r²SCAN run on Hf2ZrIrN (Cmcm, orthorhombic), Sn_Ir center, substitution level 1/6 finished: unit-cell parameter a = 3.296 Å, b = 11.47 Å, c-axis lattice parameter = 8.861 Å, doped-site bond distance d_avg, averaged over the 6 nearest neighbours = 2.886 Å, relative variation of the volume per atom = 1.330 %
r²SCAN run on SrAu2Cu (R-3m) finished: unit-cell parameter a = 4.453 Å, c-axis lattice parameter = 15.84 Å
GGA-PBEsol run on TaCo2Al (Fm-3m) finished: unit-cell parameter a = 5.888 Å, D_calc = 10.60 g/cc, mean distance to the closest neighbouring atom = 2.550 Å, average nearest-neighbor distance around Ta (CN = 8) = 2.550 Å [experimental value: a = 5.93 Å (298 K)]
r²SCAN run on Mg2Ga2Al3 (C2/m, monoclinic) finished: unit-cell parameter a = 9.485 Å, b = 4.027 Å, c-axis lattice parameter = 6.685 Å
r²SCAN run on Cr2MnPd9 (P4/mmm, tetragonal), Cu_Pd center (site 3 of 4), substitution level 1/36 finished: unit-cell parameter a = 3.896 Å, c-axis lattice parameter = 11.63 Å, doped-site bond distance d_avg, averaged over the 12 nearest neighbours = 2.712 Å, relative variation of the volume per atom = -0.495 %
r²SCAN run on HgZn2SSe2 (P3m1) finished: unit-cell parameter a = 4.036 Å, c-axis lattice parameter = 10.07 Å
r²SCAN run on diamond cubic Si (Fd-3m), Ru substituting for Si, 1 in 54 finished: unit-cell parameter a = 5.442 Å, doped-site bond distance d_avg, averaged over the 4 nearest neighbours = 2.321 Å, relative variation of the volume per atom = -0.205 %
r²SCAN run on ilmenite-type CuVO3 (R-3, rhombohedral) finished: unit-cell parameter a = 4.928 Å, c-axis lattice parameter = 14.06 Å
HSE06 run on alpha-NiMoO4, W_Mo center (site 1 of 2), 12.5% W-doped finished: unit-cell parameter a = 9.602 Å, b = 8.783 Å, c-axis lattice parameter = 7.642 Å, doped-site bond distance d_avg, averaged over the 4 nearest neighbours = 1.818 Å, relative variation of the volume per atom = 0.102 %
GGA-PBEsol run on GdSF (P4/nmm, tetragonal), As_S center, substitution level 1/8 finished: unit-cell parameter a = 3.800 Å, c-axis lattice parameter = 6.865 Å, doped-site bond distance d_avg, averaged over the 13 nearest neighbours = 3.086 Å, relative variation of the volume per atom = 1.334 %
r²SCAN run on La3Rh2In3 (P31m, trigonal) finished: unit-cell parameter a = 7.707 Å, c-axis lattice parameter = 3.992 Å
r²SCAN run on δ2-MoN finished: unit-cell parameter a = 2.846 Å, c-axis lattice parameter = 5.677 Å, D_calc = 9.169 g/cc, mean distance to the closest neighbouring atom = 2.171 Å, average nearest-neighbor distance around Mo (CN = 6) = 2.171 Å [experimental value: MoN (phase not stated): density 9180 kg/m³]